DFT results

Fe₂S₃(0001) (R-3c), slab thickness = 4.6 Å; PBEsol (remark: doubtful); vacuum work function 5.53 eV
CoWP (Pnma), (001) surface, 10.1 Å film; r2SCAN+SOC; vacuum work function 4.34 eV
gray antimony (Sb), (0001) facet, slab thickness = 11.0 Å; PBEsol; vacuum work function 4.46 eV [experimental value: Sb (R-3m): work function = 4.55 eV (polycrystal, preferred literature value)]
InAlAs₂(10-10) (P-3m1), slab thickness = 13.3 Å; PBEsol; vacuum work function 5.09 eV
vulcanite CuTe (Pmmn), isolated sheet, number of layers: 2; r2SCAN; vacuum work function 4.66 eV
WC-type MoC(11-20), slab thickness = 5.8 Å; LDA; vacuum work function 4.57 eV [experimental value: MoC (phase not stated): work function = 3.8 eV]
Ta2NbSi6 (C222), (001) surface, 13.2 Å film; PBEsol; vacuum work function 4.27 eV
Na₃Bi, slab cut parallel to the (10-10) plane, ≈9 Å thick, Na → K substitution at the outermost Na sites; PBEsol+D3(BJ); vacuum work function 2.20 eV